{"formula": "Al2Se3", "sg": "Cc, no. 9", "case": "biaxial ε_∥ = +1%, (001) plane", "xc": "r2SCAN meta-GGA", "maximum first-shell bond length around aluminum [Å]": 2.457, "ε_zz (z normal to the (001) plane) [%]": -0.356}
{"formula": "Ga2AlN3", "sg": "Imm2", "case": "+2% biaxial strain in the (001) plane", "xc": "r2SCAN meta-GGA", "maximum first-shell bond length around aluminum [Å]": 1.906, "ε_zz (z normal to the (001) plane) [%]": -2.222}
{"formula": "In3AlP3As", "sg": "Amm2", "xc": "r2SCAN meta-GGA", "maximum first-shell bond length around aluminum [Å]": 2.491}
{"formula": "GaAlNP", "sg": "Pmc21", "xc": "r2SCAN meta-GGA", "maximum first-shell bond length around aluminum [Å]": 1.899}
{"formula": "C54 Al2Ru", "case": "biaxial ε_∥ = -1%, (100) plane", "xc": "r2SCAN meta-GGA", "maximum first-shell bond length around aluminum [Å]": 2.725, "ε_zz (z normal to the (100) plane) [%]": 0.506}
{"formula": "Al5As3Sb2", "sg": "Imm2, no. 44", "case": "biaxial ε_∥ = +1%, (001) plane", "xc": "r2SCAN meta-GGA", "maximum first-shell bond length around aluminum [Å]": 2.675, "ε_zz (z normal to the (001) plane) [%]": -0.967}
{"formula": "InGaAl2P4", "sg": "Amm2", "case": "-0.5% biaxial strain in the (001) plane", "xc": "r2SCAN meta-GGA", "maximum first-shell bond length around aluminum [Å]": 2.409, "ε_zz (z normal to the (001) plane) [%]": 0.492}
{"formula": "Al2B3N5", "sg": "Imm2, no. 44", "case": "biaxial ε_∥ = +2%, (001) plane", "xc": "r2SCAN meta-GGA", "maximum first-shell bond length around aluminum [Å]": 1.880, "ε_zz (z normal to the (001) plane) [%]": -1.377}
{"formula": "AlB2PAs2", "sg": "Imm2, no. 44", "case": "uniaxially strained by +1% along [010]", "xc": "DFT (PBEsol)", "maximum first-shell bond length around aluminum [Å]": 2.447, "average transverse strain [%]": -0.204}
{"formula": "AlNaSe2", "sg": "C2/c, no. 15", "case": "biaxial ε_∥ = -0.8%, (001) plane", "xc": "HSE06 hybrid DFT", "maximum first-shell bond length around aluminum [Å]": 2.402}
{"formula": "InAlGa2As3Sb", "sg": "Cm, no. 8", "case": "biaxial ε_∥ = +2%, (100) plane", "xc": "r2SCAN meta-GGA", "maximum first-shell bond length around aluminum [Å]": 2.632, "ε_zz (z normal to the (100) plane) [%]": -0.944}
{"formula": "Ga3AlSc4", "sg": "Cm, no. 8", "case": "under 10 GPa", "xc": "r2SCAN meta-GGA", "maximum first-shell bond length around aluminum [Å]": 2.971, "dilatation ΔV/V [%]": -10.11}
{"formula": "Al3GaP2As2", "sg": "Pmm2, no. 25", "case": "under 1.5 GPa", "xc": "r2SCAN meta-GGA", "maximum first-shell bond length around aluminum [Å]": 2.428, "dilatation ΔV/V [%]": -1.728}
{"formula": "WAlO4", "sg": "Cmmm", "case": "+2% biaxial strain in the (001) plane", "xc": "r2SCAN meta-GGA", "maximum first-shell bond length around aluminum [Å]": 1.940, "ε_zz (z normal to the (001) plane) [%]": -1.165}
{"formula": "TiAl2", "sg": "Cmmm", "xc": "r2SCAN meta-GGA", "maximum first-shell bond length around aluminum [Å]": 2.884}
{"formula": "AlSiTe3", "sg": "C2/m, no. 12", "case": "biaxial ε_∥ = +1%, (001) plane", "xc": "r²SCAN+rVV10", "maximum first-shell bond length around aluminum [Å]": 2.857, "ε_zz (z normal to the (001) plane) [%]": -0.428}